Simulation summary

Compound & System & Theory & Remark & Log10 of the net rate per site in s⁻¹, ignoring competing reactions (150 °C) & Log10 of the net rate per site in s⁻¹, ignoring competing reactions (250 °C) & Log10 of the net rate per site in s⁻¹, ignoring competing reactions (350 °C) & Log10 of the net rate per site in s⁻¹, ignoring competing reactions (450 °C) \\
\hline
methyl-modified amorphous SiO2 (SiOCH surrogate, 2.8 Si-CH3 and 1.4 OH groups/nm²) with O-H* converted to O-MoO2Br* by MoO2Br2 through HBr elimination & reaction MoO2Br* + H2 → MoHOBr(OH)*, 1.45 nm² supercell, gas pressure 10 Pa & transition-state theory on HSE06-D3(BJ)//r2SCAN+rVV10 & not checked against measurements; one patch of a glass that a learned potential made; the product can fall back, so it assumes a further step that takes 1 s; the slab may have a lower form; with estimated vibrations & -17.1 & -16.0 & -15.3 & -14.8 \\